DFT results

RhIrB in Fdd2, no. 43 by r²SCAN => magnitude of the spin contribution to the rhodium magnetic moment in the presence of SOC 0.08 Bohr magnetons, total m_s (with SOC) 0.12 μB per formula unit
K₂SrTh₂Mo₆O₂₄ in P1̄, no. 2 by HSE06 => theoretical energy gap 4.0 eV
Mg₂Rh₅GeP₂ in P4/mbm, no. 127 by r²SCAN => formation enthalpy -0.7 eV atom⁻¹
CsKCu₂I₄ in I222, no. 23 by r²SCAN+rVV10 shifted to the HSE06 gap => long-wavelength index of refraction 1.89, ε_inf 3.58, real part of the complex refractive index at 589 nm 1.96, long-wavelength birefringence 0.024, birefringence value (Δn) at λ = 589 nm 0.010, Abbe coefficient 17
Ag₁₄ZnSn in Amm2, no. 38 by r²SCAN => formation enthalpy 0.0 eV atom⁻¹
ordered Ta₂.₅Nb₀.₅Ru₂ in C2/m, no. 12 by r²SCAN => real dielectric function ε_1(633 nm) 4.2, optical dielectric constant (imaginary part, 633 nm) 33
Pd₁₃Tl₉ in P3̄m1, no. 164 by r²SCAN => CIELAB lightness L* 81, CIE a* 1, b* 7, C* value in CIELAB color space 7
Zr₂Cu₄Zn₅ in Fmmm, no. 69 by r²SCAN => (ρλ)_max (worst transport axis) 45.1 ×10⁻¹⁶ Ω m²
CaNi₂Ga₂ in I4/mmm, no. 139 by r²SCAN+SOC => orbital moment of Ni for c-axis magnetisation 0.020 Bohr magnetons, nickel orbital moment m_orb for S ∥ a 0.010 Bohr magnetons
TiV₂Cu in P4mm, no. 99 by r²SCAN => cell volume per atom 14 Å^3/atom
PdScF6 in P-1 by r²SCAN => electric field gradient (EFG) V_zz at scandium nuclei -4.40 ×10²¹ V/m², EFG asymmetry parameter η at the Sc site 0.11, magnitude of the Sc quadrupole coupling constant 23.4 MHz, max. NQR freq. (Sc) 5.01 MHz
La₃Zn₂Si₄ in C2/m, no. 12 by r²SCAN => occupation n_5d per La atom 2.4, band center ε_5d − E_F of occupied La states -2.12 eV, occupation n_4f per La atom 0.1, band center ε_4f − E_F of occupied La states -1.93 eV, occupation n_3d per Zn atom 9.9, band center ε_3d − E_F of occupied Zn states -7.78 eV